Computed values

Compound	Space group	Functional	Result
NaPdNp2S4	Cmcm	r2SCAN	Pd 4d electron count per atom (filled states) 9.1; Pd 4d-band center vs. EF (occupied states) -2.49 eV; Np 6d electron count per atom (filled states) 2.2; Np 5f electron count per atom (filled states) 4.1; Np 5f-band center vs. EF (occupied states) -0.86 eV; S 3p electron count per atom (filled states) 4.6
Zr2Co3Ru	P63/mmc	r2SCAN	plasma energy 2.18 eV; √⟨v_F²⟩ 1.79 ×10⁵ m/s; ρ·λ 20.3 ×10⁻¹⁶ Ω m²; ωp,min 2.16 eV; maximum plasma frequency 2.21 eV; resistivity scaling figure of merit ρλ for the best axis 19.9 ×10⁻¹⁶ Ω m²
Mg2In3Bi2	C2/m	r2SCAN+rVV10	interband ε2 at 0.5 eV 66; interband ε2 at 0.75 eV 78; interband ε2 at 1 eV 71; interband ε2 at 1.25 eV 51; interband ε2 at 1.5 eV 48; interband ε2 at 2 eV 35
EuSnI4	P2/m	r2SCAN+rVV10	E_hull 5 meV atom⁻¹; crystal binding energy relative to isolated atoms 3.13 eV per atom; ρ 5.11 g cm⁻³; spin-orbit-corrected formation energy per atom -1.163 eV per atom